At the PBEsol+SOC level, a (001)-oriented NdP5 surface (P21/m) (5.2 Å thick film) (remark: doubtful: the result may owe much to the strain of another method's geometry) shows a density of states within about 0.2 eV of the Fermi level of 0.585 states/eV per atom.

At the DFT (r2SCAN) level, a (100)-oriented Al2Ni surface (Immm) (4.7 Å thick film) shows a density of states within about 0.2 eV of the Fermi level of 0.365 states/eV per atom.

At the GAM level, the (10-10) surface of Cu7Zn2 (P-62m) (18.0 Å film) (remark: doubtful) shows a density of states within about 0.2 eV of the Fermi level of 0.353 states/eV per atom.

At the vdW-DF3-opt1 level, a (100)-oriented Mo2Ti2N3 surface (I4/mmm) (4.2 Å thick film) shows a density of states within about 0.2 eV of the Fermi level of 0.755 states/eV per atom.